A neutral Cd antisite on the Zn site (site 3 of 6) in CdZn6Se7 [No. 160] (42-atom cell, from the pure elements) was studied in PET-MAD-S 1.6+D3(BJ) (machine-learned potential), where its defect formation energy equals 0.30 eV. A neutral vanadium antisite on the Ti site (site 4 of 4) in Ti4TaV3Si8 [No. 25] (32-atom cell, from the pure elements) was studied in OFR2 (remark: doubtful: it includes the strain energy of another functional's geometry), where its defect formation energy equals 0.47 eV.